Computed values

## LaTlInYSe4 (P2/m, no. 10)
DFT (r2SCAN) results
mean distance between the yttrium site and the 6 closest atoms: 2.898 Å

## Mg2Y2MnS6 (magnesium yttrium manganese sulfide) (C2/m, no. 12)
DFT (r2SCAN) results
mean distance between the yttrium site and the 6 closest atoms: 2.720 Å